DFT results

## bare α-quartz SiO2(0001), closed by siloxane bridges, reaction AlMe3 → AlMe2* + Me* (dissociative adsorption), 1.44 nm² cell
HSE06-D3(BJ)//r2SCAN+rVV10 results
remark: r2SCAN+rVV10 missed its lab check on barriers; may be largely strain
E_act (adsorbed reactants → TS): 2.16 eV
saddle-point energy relative to the reactant asymptote: 1.54 eV
overall ΔE‡ (greatest rise from any state to any that follows it): 2.16 eV